{"formula": "orthorhombic KCeTeBr2", "sg": "Cmcm", "xc": "r2SCAN+rVV10", "mean Bader basin volume V_Bader of K [Å³]": 21.6, "mean Bader basin volume V_Bader of Ce [Å³]": 22.2, "mean Bader basin volume V_Bader of Te [Å³]": 49.6, "mean Bader basin volume V_Bader of Br [Å³]": 42.9}
{"formula": "trigonal Sr2H3Br", "sg": "P-3m1", "xc": "DFT-r2SCAN", "effective hole mass parallel to the ab plane [mₑ]": 0.27, "hole effective mass along [001] [mₑ]": 4.2}
{"formula": "orthorhombic BaLa2MgO5", "sg": "Immm", "xc": "DFT-r2SCAN", "G [GPa]": 56.2, "Young's modulus (Y) [GPa]": 145, "Poisson ratio (ν)": 0.29, "crystal density [g/cc]": 6.15, "bulk modulus (K) [GPa]": 116, "universal anisotropy index A^U": 0.73}
{"formula": "rhombohedral Bi3CmO6", "sg": "R3", "xc": "DFT-r2SCAN", "atomic volume [Å3/atom]": 16.2}
{"formula": "tetragonal Ba2Ca2P2S", "sg": "I4/mmm", "xc": "r2SCAN+rVV10", "C11 [GPa]": 112, "C12 [GPa]": 8.8, "C13 [GPa]": 12.9, "C33 [GPa]": 105, "C44 [GPa]": 5.2, "C66 [GPa]": 23.1}
{"formula": "hexagonal MgRhSn", "sg": "P-62m", "xc": "DFT-r2SCAN", "reflectance (λ = 450 nm) [%]": 37, "reflectance (λ = 550 nm) [%]": 51, "reflectance (λ = 633 nm) [%]": 60, "reflectance (λ = 650 nm) [%]": 60}
{"formula": "orthorhombic Rb4TlI5", "sg": "Immm", "xc": "r2SCAN shifted to the HSE06 gap with spin–orbit coupling", "n_∞": 1.83, "ion-clamped dielectric constant": 3.36, "589 nm refractive index": 1.90, "optical birefringence (λ → ∞)": 0.019, "birefringence at 589 nm": 0.036, "Abbe number": 15}
{"formula": "cubic Pt6CuGa", "sg": "Fm-3m", "xc": "DFT-r2SCAN", "C11 [GPa]": 306, "C12 [GPa]": 210, "C44 [GPa]": 87.8}
{"formula": "rhombohedral Sc6TeO12", "sg": "R-3", "xc": "r2SCAN with spin–orbit coupling", "valence-band spin-splitting energy [meV]": 0.00, "valence-band spin-splitting strength α_v [eV Å]": 0.00, "conduction-band spin splitting [meV]": 0.00, "conduction band spin splitting parameter α_c [eV Å]": 0.00}
{"formula": "tetragonal PdPt6Cu", "sg": "P4/mmm", "xc": "DFT-r2SCAN", "ε′(633 nm)": -22, "optical dielectric constant (imaginary part, 633 nm)": 23}
{"formula": "monoclinic CrP4 (chromium tetraphosphide)", "sg": "C2/c", "xc": "DFT-r2SCAN", "atomic volume [Å3/atom]": 15.7}
{"formula": "tetragonal V3Mo5", "sg": "P4/mmm", "xc": "DFT-r2SCAN", "G [GPa]": 91.8, "Young's modulus (Y) [GPa]": 245, "Poisson ratio (ν)": 0.33, "crystal density [g/cc]": 8.97, "bulk modulus (K) [GPa]": 247, "universal anisotropy index A^U": 0.77}
{"formula": "monoclinic RbAgLa2Br8", "sg": "P2/m", "xc": "r2SCAN+rVV10", "formation energy from the elements [eV/atom]": -1.83}
{"formula": "Pb2NpS4", "sg": "Pbam", "case": "237Np Mössbauer spectrum", "xc": "r2SCAN+rVV10", "δ_IS (Np, rel. to NpAl2) [mm/s]": -3}
{"formula": "orthorhombic ZrAuAl2", "sg": "Cmcm", "xc": "DFT-r2SCAN", "C44 [GPa]": 26.3, "C55 [GPa]": 92.5, "C66 [GPa]": 67.9}
{"formula": "trigonal CaZrIrO6", "sg": "P-31c", "xc": "DFT-r2SCAN", "T_CW [K]": -170}